TbMo6Se8 (R-3) by r²SCAN → NN Mo–Se separation 2.52 Å, NN Tb–Se separation 2.81 Å
AgBi2S3F (P2_1/m, monoclinic) by r²SCAN → elastic constant C11 61.1 GPa, elastic constant C12 40.8 GPa, elastic constant C13 40.4 GPa, elastic constant C22 96.3 GPa, elastic constant C23 29.9 GPa, elastic constant C33 39.1 GPa
Ca2SiO4 (C2/c, monoclinic) by r2SCAN + spin-orbit coupling → band gap Eg including spin-orbit coupling (r2SCAN) 5.30 eV
LaMoFe11 (Imm2, orthorhombic) by r²SCAN → magnitude of the Mo quadrupole coupling constant 3.97 MHz, highest ν_NQR(Mo) 1.10 MHz
Co9Si4B2 (I-42m, tetragonal) by r²SCAN → average Bader volume of Co 10.3 Å3, average Bader volume of Si 10.6 Å3, average Bader volume of B 6.8 Å3
KTlTe5 (Cm, monoclinic) by r2SCAN+rVV10 → PDOS(EF) of thallium 6s orbitals per eV per atom of Tl 0.00, PDOS(EF) of thallium 6p orbitals per eV per atom of Tl 0.005, PDOS(EF) of tellurium 5s orbitals per eV per atom of Te 0.001, PDOS(EF) of tellurium 5p orbitals per eV per atom of Te 0.019
V2O3F3 (Cm, monoclinic) by r2SCAN+U+rVV10 → band gap pressure coefficient -29.7 meV/GPa, computed V(dE_g/dV) 1.12 eV, computed change in the smallest direct energy gap per unit volumetric strain 1.14 eV, fractional change in magnetic moment per fractional change in volume 0.10, inverse volume compressibility 37.6 GPa
AgTeCl (C2/m, monoclinic) by r2SCAN+rVV10 → plasma frequency 2.40 eV, vF,rms 4.33 ×10⁵ m/s, λ × ρ0 40.9 ×10⁻¹⁶ Ω m², ħω_p,min 1.00 eV, maximum plasma energy ħω_p 3.54 eV, ρ0λ along the best axis 21.6 ×10⁻¹⁶ Ω m²